Ga3In3PAs5 (Pmm2), uniaxially strained by -0.75% along [001]; DFT-r2SCAN; average volume per atom: 25.0 Å3/atom
ordered AlSe0.5S0.5 (R3m), P = 4.5 GPa; MACE-MPA-0+D3(BJ) (machine-learned potential); average volume per atom: 20.6 Å3/atom
PbTlCl2Br (Pmma), P = 6 GPa; SevenNet-l3i5 (machine-learned potential); average volume per atom: 26.7 Å3/atom
Sr2TeO5 (C2/c); SevenNet-0 (machine-learned potential); average volume per atom: 14.8 Å3/atom
HgCdSTe (Pmm2); DFT-PBE; average volume per atom: 31.3 Å3/atom
Janus SnSSe (P3m1); PET-OMat-S+D3(BJ) (machine-learned potential); average volume per atom: 24.2 Å3/atom
V2Se5 (I4/mmm); DFT-PBE; average volume per atom: 34.7 Å3/atom
Cr3Si-type AlNb3, +0.5% equibiaxial strain in (110); DFT-PBEsol; average volume per atom: 17.0 Å3/atom
TiWSSe3 (P3m1), -4.5% equibiaxial strain in (0001); PBE+D3(BJ); average volume per atom: 18.4 Å3/atom
ordered Zr0.5Hf0.5O2 (P-4m2); DFT-PBE; average volume per atom: 11.4 Å3/atom
NbHfPb2O6 (P4/mmm), P = 9 GPa; PET-OMat-S (machine-learned potential); average volume per atom: 13.5 Å3/atom
Na3AsSe4 (P-42_1c); SevenNet-l3i5 (machine-learned potential); average volume per atom: 26.2 Å3/atom